DFT results

zinc-blende SiGe(110) surface, hydrogen-terminated film, 5.9 Å thick by PBEsol → E_surf with the bulk solid and H₂ molecules as reference states 0.239 J/m²
4H-germanium(0001) surface, hydrogen-terminated film, 13.2 Å thick by PET-OMAD-S (machine-learned potential) → E_surf with the bulk solid and H₂ molecules as reference states 0.272 J/m²
zinc-blende SnGe(110) surface, hydrogen-terminated film, 6.6 Å thick by SevenNet-0 (machine-learned potential) → E_surf with the bulk solid and H₂ molecules as reference states 0.209 J/m²
SnGeSi₄(010) surface (space group Cm), hydrogen-terminated film, 4.0 Å thick by WC (remark: doubtful: it includes the strain energy of another functional's geometry) → E_surf with the bulk solid and H₂ molecules as reference states 0.140 J/m²
c-silicon(110) surface, hydrogen-terminated film, 5.8 Å thick by PBEsol → E_surf with the bulk solid and H₂ molecules as reference states 0.179 J/m²
SnGe₃ (tin germanide) (space group P-3m1), (10-10)-oriented surface, hydrogen-terminated film, 10.8 Å thick by r2SCAN → E_surf with the bulk solid and H₂ molecules as reference states 0.285 J/m²
GeSi₃(11-20) surface (space group P3m1), hydrogen-terminated film, 5.8 Å thick by PBEsol → E_surf with the bulk solid and H₂ molecules as reference states 0.223 J/m²
SnSi₂Ge₃(010) surface (space group Imm2), hydrogen-terminated film, 12.1 Å thick by PET-OMat-S+D3(BJ) (machine-learned potential) → E_surf with the bulk solid and H₂ molecules as reference states 0.344 J/m²
4H-silicon carbide(10-10) surface, hydrogen-terminated film, 8.0 Å thick by RPBE+D3 (remark: doubtful: it includes the strain energy of another functional's geometry) → E_surf with the bulk solid and H₂ molecules as reference states 0.205 J/m²
SiGe₃(11-20) surface (space group R3m), hydrogen-terminated film, 4.0 Å thick by PBE → E_surf with the bulk solid and H₂ molecules as reference states 0.273 J/m²
4H-carbon(0001) surface, hydrogen-terminated film, 12.4 Å thick by r2SCAN → E_surf with the bulk solid and H₂ molecules as reference states -1.012 J/m²
wurtzite tin carbide(10-10) surface (space group P6₃mc), hydrogen-terminated film, 6.1 Å thick by MACE-MPA-0 (machine-learned potential) → E_surf with the bulk solid and H₂ molecules as reference states -0.542 J/m²
SnSiGe2 (space group R3m), (11-20) surface, 6.3 Å film, hydrogen-capped by LAK (remark: doubtful: it includes the strain energy of another functional's geometry) → E_surf with the bulk solid and H₂ molecules as reference states 0.149 J/m²
Sn2GeSi (space group R3m), (11-20) surface, 6.4 Å film, hydrogen-capped by MACE-MPA-0 (machine-learned potential) → E_surf with the bulk solid and H₂ molecules as reference states 0.150 J/m²
Sn₂SiGe₃(11-20) surface (space group P3m1), hydrogen-terminated film, 4.2 Å thick by WC (remark: doubtful: it includes the strain energy of another functional's geometry) → E_surf with the bulk solid and H₂ molecules as reference states 0.204 J/m²